DFT results

an O vacancy with added N near the interface of Al2O3 on Ga-terminated GaAs(001), 0.1 Å into the amorphous Al2O3 from interface 1, the upper cation-terminated (001) face of GaAs against Al2O3 | HSE06 (remark: one site in one model; this method missed its lab check) | Fermi-contact term A_iso for N-14, atom of highest spin density, q = 0 30.2 MHz
clean InAs(110), reaction Ga (adatom) + In (top layer) → Ga (top layer) + In (adatom) (incorporation of an adatom), 1.57 nm² cell | r2SCAN+rVV10 | Bader charge of Ga as an adatom 0.35 e | Bader charge of the Ga atom in the top layer 0.67 e
β-Si₃N₄(0001) with 6.0 × 10¹⁴ F/cm² and 6.0 × 10¹⁴ NH/cm², etch step (*N)SiF3 + HF(g) → *NH + SiF4(g) (HF breaking the last Si-N back bond; once the site has reacted with 2 HF), lateral cell size: 1.50 nm² | r2SCAN+rVV10 | ZPE correction to Ea (adsorbed state → TS) -0.06 eV | ZPE correction to the transition-state energy relative to the separated reactants 0.00 eV | vibrational zero-point correction to ΔE_ads of the unreacted molecule 0.06 eV | zero-point contribution to ΔE_rxn from separated reactants to separated products 0.08 eV
wurtzite ZnO alloyed with Mn at 8.33% of the cation sites, unstressed, one Zn₄₄Mn₄O₄₈ SQS, +P to −P along the lowest unconstrained path located, 48 f.u. switched | r2SCAN (remark: not checked against measurements; a structure has almost no gap, so the k-mesh may be too coarse) | polarization reversal barrier 60.3 meV per formula unit